Simulation summary

RuTiCl₆ in P31m by r2SCAN+U+rVV10 -> average QTAIM charge of Ti 2.02 e, average QTAIM charge of Ru 0.96 e, average QTAIM charge of Cl -0.50 e
La3Au5Zn6 in Immm by r²SCAN -> average QTAIM charge of La 1.57 e, average QTAIM charge of Au -1.13 e, average QTAIM charge of Zn 0.16 e
Au₁₀Pd₂La in Fmmm by r²SCAN -> average QTAIM charge of La 1.86 e, average QTAIM charge of Pd -0.04 e, average QTAIM charge of Au -0.18 e
Ni₂CaGe in Pmmn by r²SCAN -> average QTAIM charge of Ca 1.40 e, average QTAIM charge of Ni -0.49 e, average QTAIM charge of Ge -0.43 e
In₅Ni₃Sc₂ in Cmc2₁ by r²SCAN -> average QTAIM charge of Sc 1.52 e, average QTAIM charge of Ni -0.85 e, average QTAIM charge of In -0.10 e
Pd₅Si in Cmcm by r²SCAN -> average QTAIM charge of Pd -0.20 e, average QTAIM charge of Si 0.98 e
Pt₃Li₂B in P4₃32 by r²SCAN -> average QTAIM charge of Li 0.87 e, average QTAIM charge of Pt -0.66 e, average QTAIM charge of B 0.25 e
Bi₄CaBaO₈ in R3m by r²SCAN -> average QTAIM charge of Ba 1.59 e, average QTAIM charge of Ca 1.59 e, average QTAIM charge of Bi 1.84 e, average QTAIM charge of O -1.32 e
RuErGe in Pnma by r²SCAN -> average QTAIM charge of Er 1.54 e, average QTAIM charge of Ru -1.02 e, average QTAIM charge of Ge -0.53 e
TiHfCSe in R3m by r²SCAN -> average QTAIM charge of Hf 1.86 e, average QTAIM charge of Ti 1.53 e, average QTAIM charge of C -2.17 e, average QTAIM charge of Se -1.22 e
PbAg₂SrBr₆ in R-3 by r2SCAN+rVV10 -> average QTAIM charge of Ag 0.51 e, average QTAIM charge of Sr 1.59 e, average QTAIM charge of Pb 1.22 e, average QTAIM charge of Br -0.64 e
AgH₂I₃ in P-1 by r2SCAN+rVV10 -> average QTAIM charge of Ag 0.32 e, average QTAIM charge of H 0.04 e, average QTAIM charge of I -0.13 e
AlGa₇La₂ in P-4m2 by r²SCAN -> average QTAIM charge of La 1.45 e, average QTAIM charge of Ga -0.55 e, average QTAIM charge of Al 0.93 e
AuNb₂Ta in P4mm by r²SCAN -> average QTAIM charge of Ta 0.58 e, average QTAIM charge of Nb 0.40 e, average QTAIM charge of Au -1.37 e
Ni2Cu3Au2 in C2/m by r²SCAN -> average QTAIM charge of Ni 0.19 e, average QTAIM charge of Cu 0.22 e, average QTAIM charge of Au -0.52 e
Cu₅Pt₂La₄ in P2/m by r²SCAN -> average QTAIM charge of La 1.46 e, average QTAIM charge of Pt -1.31 e, average QTAIM charge of Cu -0.64 e
In₂CuBa₆N in C2/m by r²SCAN -> average QTAIM charge of Ba 1.10 e, average QTAIM charge of Cu -0.99 e, average QTAIM charge of In -1.89 e, average QTAIM charge of N -1.84 e
K3NbO(AsO4)2 in Pnma by r²SCAN -> average QTAIM charge of K 0.88 e, average QTAIM charge of Nb 2.87 e, average QTAIM charge of As 2.81 e, average QTAIM charge of O -1.24 e
ZnAu₄Ba₈ in C2/m by r²SCAN -> average QTAIM charge of Ba 0.92 e, average QTAIM charge of Au -1.46 e, average QTAIM charge of Zn -1.51 e
LaNi4Cu8 in I4/mmm by r²SCAN -> average QTAIM charge of La 1.53 e, average QTAIM charge of Ni -0.24 e, average QTAIM charge of Cu -0.07 e
BaB4S7 in Pmn21 by r²SCAN -> average QTAIM charge of Ba 1.54 e, average QTAIM charge of B 1.61 e, average QTAIM charge of S -1.14 e
ZnPt₃Mg₄ in I4/mmm by r²SCAN -> average QTAIM charge of Mg 1.61 e, average QTAIM charge of Pt -1.97 e, average QTAIM charge of Zn -0.51 e
NbCa₅N₄F₂ in Amm2 by r²SCAN -> average QTAIM charge of Ca 1.45 e, average QTAIM charge of Nb 2.24 e, average QTAIM charge of N -1.83 e
SnRaTeO₆ in P312 by r²SCAN -> average QTAIM charge of Ra 1.75 e, average QTAIM charge of Sn 2.56 e, average QTAIM charge of Te 3.39 e, average QTAIM charge of O -1.28 e
ottemannite Sn₂S₃ by r2SCAN+rVV10 -> average QTAIM charge of Sn 1.38 e, average QTAIM charge of S -0.92 e
FeCrTi in Amm2 by r²SCAN -> average QTAIM charge of Ti 1.29 e, average QTAIM charge of Cr -0.40 e, average QTAIM charge of Fe -0.88 e
C16H21BrO in P21 by r2SCAN+rVV10 -> average QTAIM charge of C 0.05 e, average QTAIM charge of H 0.02 e, average QTAIM charge of O -1.16 e, average QTAIM charge of Br -0.13 e
Y4ZrAs5 in I4/m by r²SCAN -> average QTAIM charge of Y 1.79 e, average QTAIM charge of Zr 1.81 e, average QTAIM charge of As -1.79 e
TiZrHf₆ in Amm2 by r²SCAN -> average QTAIM charge of Hf -0.17 e, average QTAIM charge of Zr 0.45 e, average QTAIM charge of Ti 0.55 e
Na3Cr2ZrTe6 in C2/m by r2SCAN+rVV10 -> average QTAIM charge of Na 0.84 e, average QTAIM charge of Cr 1.03 e, average QTAIM charge of Zr 1.84 e, average QTAIM charge of Te -1.07 e
PtSrS₃ in Pnma by r²SCAN -> average QTAIM charge of Sr 1.53 e, average QTAIM charge of Pt 0.52 e, average QTAIM charge of S -0.69 e
C₁₄H₂₀N₄S in P2₁ by r2SCAN+rVV10 -> average QTAIM charge of C 0.22 e, average QTAIM charge of H 0.06 e, average QTAIM charge of N -1.03 e, average QTAIM charge of S -0.17 e